First-principles data

compound, space group, case, functional, remark, result
otherwise hydrogen-covered 4H-SiC(11-20), -, "reaction C3H8(g) → CH(CH3)2* + H* (dissociative adsorption; CH(CH3)2 goes to the Si atom and H to the C atom) at two bonded surface atoms (bare Si and bare C), 1.07 nm² cell", r²SCAN+rVV10, -, zero-point correction to the activation barrier (from the adsorbed state) -0.13 eV; zero-point correction to the transition-state energy (relative to the separated reactants) -0.14 eV; zero-point correction to the adsorption energy before reaction -0.02 eV; zero-point correction to the reaction energy (from the separated reactants to the product) -0.01 eV
gas-phase dissociative electron attachment e⁻ + GeMe2(NH2)2 → GeMe(NH2)2 + CH3⁻, -, -, CCSD(T)//ωB97X-D3(BJ), not checked against measurements, thermochemical threshold energy at 0 K 3.34 eV
a-In-Ga-O (cation ratio In:Ga = 3:1), -, "O atom (bonded to 1 In and 2 Ga; 3.18 Å from the defect) at interstitial H (charge +1; as a hydroxyl; nearest metals Ga at 2.4 Å, In at 2.5 Å, Ga at 2.5 Å, In at 2.6 Å and In at 3.3 Å)", DFT (r2SCAN), "not checked against measurements; a learned potential made the glass; without the cell's charged background, about 0.2 eV higher per unit of positive charge; with the core hole its sign may differ", initial-state O 1s binding-energy shift (relative to its element's mean in the defect-free film) -0.12 eV; initial-state O 1s binding-energy shift (relative to the same atom without the defect) 0.06 eV
wurtzite gallium(III) nitride, P6₃mc, cadmium dopant on a gallium site, DD-RSH-CAM, -, "distance from the Cd atom to its nearest neighbour, N (charge +1) 2.11 Å; displacement of the Cd atom from the lattice site (charge +1) 0.07 Å; distance from the Cd atom to its nearest neighbour, N (charge 0) 2.14 Å; displacement of the Cd atom from the lattice site (charge 0) 0.07 Å; distance from the Cd atom to its nearest neighbour, N (charge -1) 2.16 Å; displacement of the Cd atom from the lattice site (charge -1) 0.02 Å"
α-PbO2-type TiO2 with 2 Pb for Ti and 2 O vacancies in 8 formula units, -, "lowest arrangement found, stress-free", HSE06 on r²SCAN+rVV10 geometries, the same calculation in r2SCAN+rVV10 missed its lab check; the rutile cell is probably only metastable; the rutile cell is partly reconstructed; the α-PbO2-type cell is probably only metastable; the α-PbO2-type cell is partly reconstructed; these methods wrongly put other TiO2 phases below rutile; the α-PbO2-type cell's phonons weren't tested, energy relative to the rutile phase -70.6 meV per formula unit
a-InGaZnO₄ cooled at a rate of 3 × 10¹² K/s, -, "In atom (bonded to 5 O; to 6 O without the defect; 3.67 Å from the defect) at interstitial H (charge -1; as a hydroxyl; nearest metals Ga at 2.4 Å, Ga at 2.4 Å, Zn at 2.5 Å, In at 3.1 Å and In at 3.2 Å)", DFT (r2SCAN), "not checked against measurements; a learned potential made the glass; metals trap two of the electrons, and in HSE06 such forms are almost never as stable as charge +1; includes a lasting rearrangement of the glass; without the cell's charged background, about 0.2 eV higher per unit of positive charge; with the core hole its sign may differ", initial-state In 1s binding-energy shift (relative to its element's mean in the defect-free film) 0.41 eV; initial-state In 1s binding-energy shift (relative to the same atom without the defect) 0.36 eV
bare (111)-oriented copper surface, -, "C atom (bonded to H and 2 C, and to Cu of the surface; one of 2 alike) of intact adsorbed benzaldehyde, coverage 1.14 per nm²", RPBE ΔSCF on r²SCAN+rVV10 geometries, not checked against measurements, "core-level C 1s binding-energy shift (relative to C bonded to H and 2 C in gaseous benzaldehyde, 1.38 and 1.39 Å from its heavy neighbours, after adding the adsorbate-free surface's work function) -1.58 eV"
α-cristobalite SiO₂(101) surface with 4.9 single silanols/nm², -, "etch step (*O)TiF3 + HF(g) → *OH + TiF4(g) (HF breaking the last Ti-O back bond; once the site has reacted with 2 HF; Ti in place of the reacting Si atom; the site also has a dative bond to *OH), 1.63 nm² cell", RPBE//r²SCAN+rVV10, r2SCAN+rVV10 missed its lab check on barriers; a higher saddle may lie on the way, activation barrier (from the adsorbed state) 1.11 eV; transition-state energy (relative to the separated reactants) 0.82 eV; reverse barrier (from the adsorbed products) 0.94 eV
"Al₀.₆₇Sc₀.₃₃N, layered hexagonal, buckling suppressed by constraint, Ga dopant on 16.7% of cation sites", -, "clamped to the wurtzite phase's (0001) plane at 0% biaxial strain, one quasi-random Al24Sc16Ga8N48 cell", r²SCAN+rVV10, -, effective coordination number of Al 3.4; mean bond length of Al 1.851 Å; effective coordination number of Sc 4.3; mean bond length of Sc 2.047 Å; effective coordination number of Ga 3.3; mean bond length of Ga 1.882 Å
gas-phase reaction Ru(C6H6)(chd) → Ru(chd) + C6H6, -, "chd: 1,3-cyclohexadiene", CCSD(T)//PBE0-D3(BJ), not checked against measurements, bond dissociation enthalpy at 298 K 331.3 kJ/mol
Ru(0001) with no preadsorbed species, -, "band of the rock of CH3 bonded to N (mixed with the skeletal bend at N bonded to two C and two Ru; Hf-N stretch of N bonded to two C and Hf; the 4th highest in wavenumber of 4 such; 2 modes per cell) at the reacting site after the step Hf(NMe2)4 → Hf(NMe2)3* + NMe2*, 1.0 nm² cell", rev-vdW-DF2, such values missed their lab check in r2SCAN+rVV10; the product may have lower forms, harmonic wavenumber (intensity-weighted mean) 505 cm-1
wet-etch step in which aqueous OH⁻ breaks the Si-O bond of SiH(OSiH₃)₂-OSiH₃ (a cluster representing HSQ), -, "3 further explicit waters, etchant at 1 mol/L, associative path", r²SCAN-D4/SMD//B3LYP-D4, this method missed its lab check, "Gibbs energy of the reactant complex relative to the separated reactants (25 °C) 36.7 kJ/mol; Gibbs energy of the first transition state relative to the separated reactants (Si-O forms and H transfer, 25 °C) 32.3 kJ/mol; Gibbs energy of the intermediate relative to the separated reactants (adduct, 25 °C) 1.8 kJ/mol; Gibbs energy of the second transition state relative to the separated reactants (Si-O breaks, 25 °C) 22.1 kJ/mol; Gibbs energy of the product complex relative to the separated reactants (25 °C) -14.0 kJ/mol"
Rh–hfac bond cleavage on Rh(111) (Rh(hfac)(CO)₂* → Rh(CO)₂* + hfac*), -, hfac: hexafluoroacetylacetonate, rev-vdW-DF2, -, Rh-O distance in the transition state (breaking bond) 2.37 Å; magnitude of the transition state's imaginary frequency (rigid slab) 34 cm-1; net Bader charge on the adsorbate in the transition state -1.22 e; zero-point correction to the forward barrier -0.04 eV
reaction Ti(CH3)(Cp)* → Ti(CH3)* + (Cp)* on Si-terminated TiSi(210) (axes b < c < a), -, -, harmonic transition-state theory on RPBE//rev-vdW-DF2, the saddle has no imaginary mode on a rigid slab; DFT didn't follow the whole path, "log10 of the forward rate constant in s⁻¹ (200 °C) -6.6; log10 of the forward rate constant in s⁻¹ (300 °C) -3.2; log10 of the forward rate constant in s⁻¹ (400 °C) -0.8; log10 of the backward rate constant in s⁻¹ (300 °C, per site at unit coverages) 9.5"
Y₂Si₂O₇ with an amorphous structure, -, "reaction Y-O + H2O → Y-OH + H-O of one molecule with one Y-O bond, at one 2.37 Å bond picked as typical, with the attacked Y bonded to 7 O, and the leaving O to 1 Si and 2 Y at angles of 87° and 129° to the bond", PBE0-D3(BJ) on r²SCAN+rVV10 geometries, the same calculation in r2SCAN+rVV10 missed its lab check on reaction energies; a learned potential made the glass; other bonds change too; the search is unsure in glasses with a metal; the attacked bond doesn't fully break, "reaction energy (from the free gas and the empty glass, negative if favourable) 0.04 eV"
"HfO₂:(La,Ta) in the polar Pca2₁ phase, on 12.5% and 12.5% of cation sites respectively", -, "stress-free, one quasi-random Hf24La4Ta4O64 cell", DFT (LDA), "not checked against measurements; uncertain, as one strain is very soft", Hill bulk modulus 203 GPa; Hill shear modulus 99 GPa
the gas-phase ion-pair formation e⁻ + Pt(CO)2(SMe2) → Pt(CO)2⁻ + Me2S⁺ + e⁻, -, -, r²SCAN-D4//ωB97X-D3(BJ), not checked against measurements, thermochemical threshold energy at 0 K 8.10 eV
"W (110), bare", -, "reaction MoO2Cl2 → MoO2Cl* + Cl* at a full inhibitor layer of aniline (bound by aniline → C6H6N* + ½ H2; 2.0 per nm²), less one molecule per cell,, 1.48 nm² cell", rev-vdW-DF2//r²SCAN+rVV10, not checked against measurements; an unconfirmed saddle, transition-state energy (relative to the separated reactants) -4.84 eV
AlSb (aluminum antimonide), F-43m, sodium dopant on an aluminum site, DD-RSH-CAM, may be too deep, zero phonon line (electron capture at charge -1) 0.98 eV; relaxation energy (electron capture at charge -1) 0.16 eV; mean phonon energy (electron capture at charge -1) 28 meV; classical barrier to nonradiative capture (electron capture at charge -1) 1.03 eV; emission peak if radiative (electron capture at charge -1) 0.82 eV; emission width at 300 K (electron capture at charge -1) 0.23 eV
"acetic acid adsorbed on Mo(110), with half a layer of O in threefold hollows (2×1)", -, "coverage 0.89 per nm², intact", rev-vdW-DF2, not checked against measurements, adsorption energy (negative if bound) -1.29 eV
SrTiO₃ perovskite, -, "(110) film at +0.5% biaxial strain, space group Cc, pseudocubic axes a ≤ b", DFT (LDA), the same calculation in PBEsol on the r2SCAN+rVV10 structure missed its lab check; its symmetry isn't settled, optical permittivity along a 6.32; optical permittivity along b 6.32; optical permittivity along c 6.35
bare RuAl(110), -, "C atom (in C2H6Si; bonded to 3 H and Si; one of 2 alike) of reacted SiMe2Cl2 (split into C2H6Si (on Ru) and 2 × Cl (on Al and Ru)), coverage 1.00 per nm²", r²SCAN ΔSCF on r²SCAN+rVV10 geometries, "its lab check passed, but had no case like this; other products may be lower", "core-level C 1s binding energy (from the Fermi level, calibrated to one measured line) 283.44 eV"
SrTl₂, P6₃/mmc, r2SCAN structure, PBEsol + Boltzmann transport with a constant mean free path, the same calculation in r2SCAN missed its lab check, ordinary weak-field Hall coefficient at 295 K (negative if electron-like) (field along a) -24.0 ×10⁻¹⁰ m³/C; ordinary weak-field Hall coefficient at 295 K (negative if electron-like) (field along c) -11.6 ×10⁻¹⁰ m³/C; ordinary weak-field Hall coefficient at 295 K (negative if electron-like) (averaged over directions) -19.9 ×10⁻¹⁰ m³/C
SiHMe3 adsorbed on bare TiN(100), -, "coverage 0.86 per nm², intact", vdW-DF2, the same calculation in r2SCAN+rVV10 missed its lab check, adsorption energy (negative if bound) -0.53 eV
gas-phase reaction MnI(CO)5 → Mn(CO)5 + I, -, -, a collision-limit estimate on CCSD(T)//PBE0-D3(BJ), not checked against measurements; a large T1 diagnostic, log10 of an upper bound on the high-pressure rate constant in s⁻¹ (200 °C) -8.6; log10 of an upper bound on the high-pressure rate constant in s⁻¹ (300 °C) -4.1; log10 of an upper bound on the high-pressure rate constant in s⁻¹ (400 °C) -1.0
"tetragonal (P42/nmc) ZrO₂ co-doped with Al on 6.25% and Ga on 6.25% of the cation sites, with compensating vacancies on 3.12% of the O sites", -, "stress-free, one quasi-random Zr28Al2Ga2O62 cell", DFT (LDA), "the same calculation in r2SCAN+rVV10 missed its lab check; the tetragonal cell is distorted, and is tetragonal only on average", mean static permittivity (at fixed strain) 28.6; lowest principal static permittivity (at fixed strain) 21.4; middle principal static permittivity (at fixed strain) 29.0; highest principal static permittivity (at fixed strain) 35.3
hydrolysis of the Si–H bond of SiH₂F-H in water, -, "3 further explicit waters, in pure water, associative path", ωB97M-V/C-PCM//B3LYP-D4, this method missed its lab check; the change with temperature is unreliable, "log10 of the Eyring rate per bond in s⁻¹ (80 °C, in pure water) 0.1; log10 of the Eyring rate per bond in s⁻¹ (160 °C, in pure water) 1.3"
the gas-phase dissociative ionization e⁻ + GaF3(SMe2) → GaF3⁺ + Me2S + 2 e⁻, -, -, ωB97M-V//ωB97X-D3(BJ), not checked against measurements, thermochemical threshold energy at 0 K 15.14 eV
the reaction cyclo[CH2CH2CHCHCH2CHCHCH]* → cyclo[CCH2CH2CHCHCHCH2CH]* + H* on Al/Ir-terminated IrAl(110), -, -, RPBE//rev-vdW-DF2, -, activation barrier from the adsorbed reactant 0.54 eV
"Si₂N₂O (amorphous, surface groups per nm²: 1.7 NH₂, 3.4 OH, 3.4 NH)", -, "etch step (*NH)(*O)SiF2 + H2O(g) → (*O)SiF2(OH) + *NH2 (H2O breaking the Si-N back bond; once the site has reacted with 1 HF), at the Si that starts bonded to F at 1.58, F at 1.60, O at 1.62 and N at 1.68 Å, whose 1.68 Å bond breaks, 1.18 nm² cell", rev-vdW-DF2//r²SCAN+rVV10, "not checked against measurements; one patch of a glass that a learned potential made; one site of one small amorphous model; the surface is metastable, as it has a lower form", "adsorption energy before reaction (negative if bound) -0.58 eV; reaction energy (from the separated reactants to the product, at the best site found) 0.60 eV"
Si3Ge (P-4m2) with As on 2.08% of the Ge sites (2.5×10²⁰ cm⁻³), -, "ordered alloy, periodic array of neutral dopants, at the undoped r2SCAN lattice, no spin-orbit coupling", TASK on r²SCAN geometries, not checked against measurements, number of free electrons per dopant 1
polar o-ZrO₂ with 6.25% of the cations replaced by Y and 1.56% of the O sites left vacant as compensation, -, "(001) film at +2% biaxial strain, one quasi-random Zr30Y2O63 cell, uniform polarization reversal with the polar and spacer layers swapping roles", r²SCAN+rVV10, the band's highest image may be no saddle, volume per cation site (at the transition state) 35.41 Å³; calculated band gap (at the transition state) 3.83 eV